DFT results

* Zn₁₀LaCa(11-24) slab [P6/mmm, #191]: DFT (r2SCAN) surface energy 1.16 J/m²
* Nb₃B₂(211) slab [P4/mbm, #127]: DFT (r2SCAN) surface energy 3.13 J/m²
* WTa(001) slab [Cmmm, #65]: r2SCAN+rVV10 surface energy 3.44 J/m²
* Ti₃Mg₂O₈(11-20) slab [P6₃mc, #186]: DFT (r2SCAN) surface energy 1.37 J/m²
* FeMnSi₂(021) slab [P2₁, #4]: DFT (r2SCAN) surface energy 1.91 J/m²
* AlZnAsS(100) slab [Pmn2₁, #31]: DFT (r2SCAN) surface energy 0.67 J/m²
* Nb2Pd [I4/mmm], (105) surface: DFT (r2SCAN) surface energy 1.99 J/m²
* NbBa₂TlO₆(001) slab [C2/m, #12]: DFT (r2SCAN) (remark: may be polar) surface energy 1.18 J/m²
* MoNb₂Ti₃(013) slab [P2₁/m, #11]: DFT (r2SCAN) surface energy 2.22 J/m²
* ordered Mg₀.₈Zn₀.₂Se(132) slab [I-4, #82]: r2SCAN+rVV10 surface energy 0.62 J/m²
* LaAg8Al4 [I4/mmm], (111) surface: DFT (r2SCAN) surface energy 1.11 J/m²
* GaCo₃Nb₂(11-20) slab [P6₃/mmc, #194]: DFT (r2SCAN) surface energy 2.45 J/m²